DFT results

formula, symmetry, method, formation energy [eV per atom]
CoNiGeAs, "Pmn21, #31", r2SCAN, -0.21
strontium nickelate (SrNiO3), "P63/mmc, #194", r2SCAN+U, -1.78
La2Os, "Pnma, #62", r2SCAN, -0.19
AlAsI4Br2, P-1, r2SCAN+rVV10, -0.62